Calculated properties

formula  symmetry  case  functional  remark  net spin magnetization summed over all Al sites [electrons]  net spin magnetization summed over all Hf sites [electrons]  net spin magnetization summed over all O sites [electrons]  net spin magnetization summed over all Si sites [electrons]
alpha-alumina  #167  Hf_{Al}–Si_{Al} complex, charge state -1, total spin 1/2, approximate point group C3  PBEsol on HSE06 geometries  this charge is never the stable one  0.06  0.05  0.44  0.44